First-principles data

- bare SnO2 rutile (110) surface, surface Sn atom (bonded to 5 O, and to O of the adsorbate; 1.5 Å below the adsorbate-free surface's top heavy atom; one of 2 alike) beside reacted hexafluoroacetylacetone (enol) (split into C5HF6O2 (on Sn) and H (on O)), coverage 0.78 × 10¹⁴ cm⁻²: PBEsol ΔSCF on r2SCAN+rVV10 geometries (remark: its lab check passed, but had no case like this; its calibration, in a metal, may not carry over; other products may be lower) binding energy E_b of the tin 3d5/2 level with respect to the vacuum level of the surface without adsorbates (calibrated to one measured line) 492.88 eV